Simulation summary

Task: estimate the r²SCAN result for CaCo2Pb2 in I4/mmm.
Answer: energy of formation 0.2 eV per atom

Q: What does SCAN give for Ti5Ru3 in P4/mmm (remark: doubtful: it includes the strain energy of another functional's geometry)?
A: The energy of formation is -0.7 eV per atom.

Q: What does MACE-MPA-0 (machine-learned potential) give for Hf3FeRh2 in P4/mmm?
A: The energy of formation is -0.7 eV per atom.

Task: estimate the WC result for HfZrGe2O8 in P-42m (remark: doubtful: it includes the strain energy of another functional's geometry).
Answer: energy of formation -2.4 eV per atom

Q: What does PET-OMat-S (machine-learned potential) give for ordered InAs0.2Sb0.8 in R3m?
A: The energy of formation is -0.1 eV per atom.

Q: What does r²SCAN give for Au2CuIn in P4/mmm?
A: The energy of formation is -0.1 eV per atom.

Task: estimate the r²SCAN result for BaAl2V2O8 in P-3.
Answer: energy of formation -3.0 eV per atom

Q: What does mBEEF give for RbBi2NbSe6 in C2/m (remark: doubtful: it includes the strain energy of another functional's geometry)?
A: The energy of formation is -0.5 eV per atom.

Q: What does HSE06+D3(BJ) give for ordered Ga0.5Al0.5N in P63mc (remark: doubtful: it includes the strain energy of another functional's geometry)?
A: The energy of formation is -0.9 eV per atom.

Q: What does r²SCAN give for Zr4NiCu in I422?
A: The energy of formation is -0.2 eV per atom.

Q: What does BLYP give for GaSiO3 in P-31m?
A: The energy of formation is -2.2 eV per atom.

Q: What does PET-OMat-S (machine-learned potential) give for Ni6AlSe2 in I4mm?
A: The energy of formation is -0.3 eV per atom.

Q: What does rev-vdW-DF2 give for HfTiS2Se2 in P2/m?
A: The energy of formation is -1.4 eV per atom.

Q: What does PET-MAD-S 1.6 (machine-learned potential) give for CsRbMgI4 in Cmcm?
A: The energy of formation is -1.7 eV per atom.

Task: estimate the DFT-LDA result for Rh6NiCu in C2/m (remark: doubtful: it includes the strain energy of another functional's geometry).
Answer: energy of formation 0.1 eV per atom

Q: What does GGA-PBEsol give for Cu7PtIn in Imm2?
A: The energy of formation is -0.1 eV per atom.

Q: What does GGA-PBEsol give for BaBi2 in C2/m?
A: The energy of formation is -0.6 eV per atom.

Q: What does vdW-DF-cx give for WReSeTe3 in P3m1?
A: The energy of formation is 0.0 eV per atom.

Task: estimate the r2SCAN+SOC result for Au6InSb in Pmm2 (remark: doubtful: it includes the strain energy of another functional's geometry).
Answer: energy of formation 0.0 eV per atom

Task: estimate the MACE-MPA-0 (machine-learned potential) result for NaNbTe2 in P-6m2.
Answer: energy of formation -0.6 eV per atom

Q: What does DFT-LDA give for Zn3HfRh8 in P3m1 (remark: doubtful: it includes the strain energy of another functional's geometry)?
A: The energy of formation is -0.1 eV per atom.

Task: estimate the DFT-LDA result for Pt8Ag in I4/mmm (remark: doubtful: it includes the strain energy of another functional's geometry).
Answer: energy of formation 0.1 eV per atom

Task: estimate the LAK result for V2SnO6 in P-31m (spins ferromagnetic) (remark: doubtful: it includes the strain energy of another functional's geometry).
Answer: energy of formation -2.4 eV per atom

Q: What does MS2 give for Nb2WS2Se4 in P3m1 (remark: doubtful: it includes the strain energy of another functional's geometry)?
A: The energy of formation is -0.8 eV per atom.